Simulation summary

Formula & Symmetry & Functional & Remark & Formation energy referenced to the C2/c phases of LuNbSe4 and LuTaSe4 [meV per atom] \\
\hline
Lu2TaNbSe8 & C2 & LDA & doubtful: it includes the strain energy of another functional's geometry & -0.169 \\